RPBE//PBE0-D3(BJ) predicts that the gas-phase reaction Al(N(CH3)2)2(MeCp) → Al(N(CH3)2)2 + MeCp (remark: not checked against measurements) has a ΔH$_{r}$(T = 298 K) of 224.5 kJ mol⁻¹.
rev-vdW-DF2 with spin-orbit coupling gives monolayer MoS2 on a polar monolayer of CuGaP2Se6 (2×2 on 1×1 cells, the polar layer strained to fit, the polar layer's dipole away from MoS2, which lies on its side without the Cu) (remark: not checked against measurements) a valence band maximum relative to the vacuum above (at Γ in the supercell's folded zone) of -5.864 eV, a fraction of the VBM probability density in layer 1 from the bottom of 100 %, a fraction of the VBM probability density in layer 2 from the bottom of 0.00 %, a conduction band minimum at the supercell Γ point relative to the vacuum level above of -5.035 eV, a CBM weight on layer 1 from the bottom of 95 % and a CBM weight on layer 2 from the bottom of 5 %.
DFT (r2SCAN) gives an O atom (bonded to 3 In at 2.06 to 2.15 Å) in amorphous In-Ga-Zn oxide (In:Ga:Zn = 10:1:1) (defect-free, quenched sample 1) (remark: such values missed their lab check; a learned potential made the glass) a ¹⁷O quadrupolar coupling constant C_Q of 2.53 MHz and an EFG tensor asymmetry of 0.78.
DFT (r2SCAN) predicts that ZrO$_{2}$ in the polar orthorhombic Pca2_1 structure with Nb replacing 12.5% of the cations and 3.12% of the cation sites left empty for charge compensation (stress-free, one quasi-random Zr27Nb4O64 cell) (remark: not checked against measurements) has an a of 5.285 angstrom, a unit-cell dimension along the b axis of 5.047 angstrom and a c-axis lattice parameter of 5.088 angstrom.
r2SCAN+rVV10//rev-vdW-DF2 gives SiH$_{2}$SiH$_{2}$ adspecies on the Si termination of C54 TiSi$_{2}$(111) (remark: the same calculation in rev-vdW-DF2 missed its lab check) a formation energy ΔE$_{f}$ with respect to gaseous SiH$_{4}$ and H$_{2}$ of -0.49 eV.
transition-state theory on r2SCAN+rVV10 gives the reaction MoO2Cl2 → MoO2Cl* + Cl* at a full inhibitor layer of pyridine (bound by pyridine → C5H4N* + ½ H2; 4.5 per nm²) on bare TiN(100) surface (1.78 nm² cell, gas at 10 Pa) (remark: not checked against measurements; from a constrained structure, not a true saddle; the adsorbed precursor is ionized, so this holds only at about one per cell; the product can fall back, so it assumes a further step that takes 1 s; the top may be a constrained point on the way into the layer; with estimated vibrations) a log10 of the net rate per site in s⁻¹ at 250 °C, ignoring competing reactions of 3.6, a log10 of the net rate per site in s⁻¹ at 400 °C, ignoring competing reactions of -0.2 and a log10 of the net rate per site in s⁻¹ at 550 °C, ignoring competing reactions of -2.7.
r2SCAN+rVV10 gives the etch step HF(g) → F (on 1 W) + H (on 3 W) (HF breaking its H-F bond) on bare WC(0001), ending in W (0.88 nm² cell) (remark: not checked against measurements) an adsorption energy of the unreacted molecule (negative = exothermic) of -0.44 eV and a product energy with respect to the separated reactants of -1.96 eV.
DFT-PBEsol predicts that atomic S_ads on the (111) face of nickel (Ni) in Fm$\bar{3}$m (unreconstructed, with the B step (close-packed, with a triangular microfacet), on the vicinal (332) surface with terraces 11.3 Å wide, one S per 7.3 Å of step, with S at the step, in an hcp hollow, bonded to 1 Ni of the step's edge and 2 Ni of the terrace) has a vertical distance above the unrelaxed step edge of 1.53 angstrom, a lateral offset from the unrelaxed step edge toward the lower terrace of -1.32 angstrom and a d$_{min}$(S-Ni) of 2.10 angstrom.
LAK on r2SCAN geometries gives a Ga atom (neighbours O at 1.87, 1.89, 1.92, 1.95 and 1.97 Å; nearest metal Ga at 2.82 Å; 4.1 Å from the defect) at an O vacancy (charge +1; the missing O was bonded to 3 Ga; nearest metals Ga at 2.0 Å, Ga at 2.4 Å, Ga at 2.5 Å, Ga at 3.1 Å and Zn at 3.5 Å) in amorphous Ga-Zn oxide (Ga:Zn = 5:1) (remark: a learned potential made the glass; this form is never the stable one in HSE06) a s-channel spin population in the atom's projector augmented-wave sphere of 0.002 electrons, a p spin population ρ$_{p}$ inside the atom's PAW sphere of 0.000 electrons and a d-projected spin population within the atomic PAW sphere of 0.001 electrons.
DFT (r2SCAN) gives an interstitial O2 molecule in amorphous In-Ga-Zn oxide (In:Ga:Zn = 3:1:2) (mean over sites beside voids) (remark: a learned potential made the glass; not checked against measurements, and a related check on crystals missed) a correlation energy U including structural relaxation of 0.17 eV.
DFT (r2SCAN) predicts that an O atom (bonded to 2 In and 2 Zn; 2.95 Å from the defect) at an O vacancy (charge 0; the missing O was bonded to 2 Ga and 1 Zn; nearest metals Ga at 1.4 Å, Ga at 1.7 Å, Zn at 2.0 Å, Zn at 3.0 Å and In at 3.2 Å) in amorphous In-Ga-Zn oxide (In:Ga:Zn = 2:1:2) (remark: such values missed their lab check; a learned potential made the glass) has a ¹⁷O quadrupolar coupling constant C_Q of -3.55 MHz and an EFG tensor asymmetry of 0.49.
B2GP-PLYP-D3(BJ)//ωB97X-D3(BJ) gives the appearance of Cl⁺ from gaseous IrF$_{2}$Cl under electron impact (co-products: IrF$_{2}$ + 2 e⁻) (remark: not checked against measurements) a 0 K thermochemical limit for the reaction of 15.39 eV.